rubidium copper trifluoride (I4/mcm); HSE; calculated least direct gap: 4.66 eV